First-principles data

[PBE+D3(BJ)] ZrWMo2S8 (#25), [100] axis strained uniaxially by -1% (remark: doubtful: the average over energy may be far from the value at the Fermi level itself, and can even change the other way): mean density of states in a window of roughly ±0.4 eV centred on EF = 0.298 states/eV per atom
[PET-OMat-S (machine-learned potential)] Ag6SiMoO8 (#146): stiffness matrix element C44 = 14.51 GPa, VRH Poisson's ratio = 0.384, polycrystalline longitudinal elastic wave velocity vl = 3.227 km/s, vt (polycrystal) = 1.398 km/s, Debye temperature ΘD from the average sound velocity = 187.0 K
[GGA-PBEsol] anatase titanium(IV) oxide (#141), -3% (110) biaxial strain, out-of-plane dimension fixed: average in-plane stress (σxx + σyy)/2 (tensile > 0) = -13.51 GPa
[HSEsol] VSnPtSe6 (#156): calculated Eg = 0.0 eV
[GGA-PBE] C15 ScCo2: net magnetic moment μ = 0.6 μB per atom
[GGA-PBEsol] Sc5YN6 (#12): mean density of states in a window of roughly ±0.4 eV centred on EF = 0.042 states/eV per atom, polycrystalline shear modulus in the Voigt-Reuss-Hill approximation = 154.9 GPa, Hill-averaged Young's modulus = 370.3 GPa
[SCAN] MgZnO2 (P3m1), P3m1 order with 50% unlike pairs (remark: doubtful: it includes the strain energy of another functional's geometry): energy measured from that of the P3m1 ordering with an unlike-pair fraction of 33% = -2.407 meV atom⁻¹
[AM05] Ag3Cu3Sn2 (#25), at 2.5 gigapascals: V/N = 16 Å^3/atom